Computed values

| formula | space group | case | functional | theoretical maximum gap around the Fermi energy [eV] | theoretical highest occupied to lowest unoccupied eigenvalue gap [eV] | measured |
|---|---|---|---|---|---|---|
| orthorhombic cadmium diphosphide | - | Te_P defect (site 2 of 2), 1 in every 16 substituted | LDA | 0.757 | 0.000 | undoped CdP2 (phase not stated): band gap 2.02 eV |
| Mg2HgS3 | Fdd2 | - | B1WC | 2.728 | 2.728 | - |